Compound, Case, Theory, Remark, Result
polar Pca2₁ phase of Hf₀.₇₅Zr₀.₂₅O₂ with 3.12 cat.% Si, "unstressed, one Hf₂₃Zr₈SiO₆₄ special quasi-random structure, single-domain, long axis labelled 1, positive 3 along the polarization relative to the fluorite parent phase", DFT-r2SCAN, not checked against measurements, piezoelectric constant e33 -1.54 C/m²; piezoelectric constant e31 -2.28 C/m²; piezoelectric constant e32 -1.53 C/m²; piezoelectric constant e15 -0.52 C/m²; piezoelectric constant e24 0.87 C/m²
Mg-substituted wurtzite ZnS (25% cation-site substitution), "stress-free, Zn₃₆Mg₁₂S₄₈ SQS supercell, one configuration, monodomain", DFT (LDA), not checked against measurements, "piezoelectric constant e33 0.34 C/m²; piezoelectric constant e31 -0.21 C/m²; piezoelectric constant e15 -0.15 C/m²; piezoelectric constant e31,f of a clamped film -0.33 C/m²"